| Compound | Symmetry | Functional | Static dielectric constant ε_0 | experimental value |
|---|---|---|---|---|
| BaGeTeO₆ | P312 | r2SCAN meta-GGA | 9.7 | - |
| Hg₂P₃Cl | C2/c | r2SCAN+rVV10 | 18.1 | - |
| lead bromide iodide (PbIBr) | Pnma | r2SCAN+rVV10 | 38.4 | - |
| KB₂F₇ | C2 | r2SCAN meta-GGA | 4.3 | - |
| Ho2O3 | C2/m | r2SCAN meta-GGA | 20.6 | Ho2O3 (Ia-3): static permittivity = 12.3 (293 K, at 0.5 to 1.5 MHz) |
| H2O2 | P41212 | HSE06 hybrid DFT | 3.4 | - |
| CdSn₂Br₆ | R3̄m | r2SCAN+rVV10 | 22.6 | - |
| cubic aluminum arsenide | - | r2SCAN+rVV10 | 10.2 | static permittivity = 10 (zincblende, low frequency) |
| LuNbO4 | P2/c | r2SCAN meta-GGA | 17.7 | LuNbO4 (C2/c): static permittivity = 17.4 (ceramic, microwave frequency (GHz)) |
| LuTiNbO₆ | P3 | r2SCAN meta-GGA | 32.2 | - |
| Rb₂ZnTe₃ | C2/m | r2SCAN+rVV10 | 8.6 | - |
| SnB2O3F2 | P31m | DFT (PBE) | 10.9 | - |
| 2H-molybdenum ditelluride | - | r2SCAN meta-GGA | 15.5 | static permittivity = 22.3 (2H, in the basal plane, infrared reflectivity) |
| Cs3TlF6 | P21/c | r2SCAN meta-GGA | 8.1 | - |
| RbCdF3 | R-3 | r2SCAN meta-GGA | 5.5 | - |
| LiBr(ClO₂) | C2/m | r2SCAN+D4 | 5.7 | - |
| ThGeSiN4 | I-4 | r2SCAN meta-GGA | 19.1 | - |
| CsLa₂CuSe₄ | Cmcm | r2SCAN meta-GGA | 13.4 | - |
| KBe2Br3Cl2 | C2 | DFT (PBEsol) | 8.4 | - |
| SiOSe | Cmc2₁ | r2SCAN+rVV10 | 5.9 | - |
| KAuSe | Cmcm | r2SCAN+rVV10 | 8.0 | - |
| NaHgPO₄ | Cmcm | r2SCAN meta-GGA | 9.6 | - |
| LaPS | Pnma | r2SCAN meta-GGA | 16.8 | - |
| AgGaGeSe4 | I-4 | r2SCAN meta-GGA | 9.8 | - |
| CsNa(BF₄)₂ | R3̄ | r2SCAN meta-GGA | 4.2 | - |
| sodium aluminum sulfate (NaAl(SO₄)₂) | C2/m | r2SCAN meta-GGA | 6.9 | - |
| CdAlBO4 | I-4 | r2SCAN meta-GGA | 7.5 | - |
| InTeCl | C2/m | r2SCAN+rVV10 | 11.3 | - |
| fluorite-type magnesium fluoride | - | HSE06 hybrid DFT | 10.7 | MgF2 (P42/mnm): static permittivity = 5 (bulk value) |
| GeSbSe₂Br | R3m | r2SCAN+rVV10 | 35.0 | - |
| sodium magnesium fluoride (NaMgF₃) | R3c | r2SCAN meta-GGA | 7.4 | - |
| Rb₂TeBr₄ | P4/mmm | r2SCAN+rVV10 | 6.7 | - |